Simulation summary

Formula  System  Theory  Remark  ¹¹⁵In quadrupolar coupling constant C_Q [MHz]
a-InGaZnO₄ cooled at a rate of 3 × 10¹² K/s  In atom (bonded to 6 O at 2.09 to 2.29 Å) (the higher in coupling of 2 such), quenched, defect-free, sample ID 8  LAK on r2SCAN geometries  such values missed their lab check, which had only other elements; a learned potential made the glass  118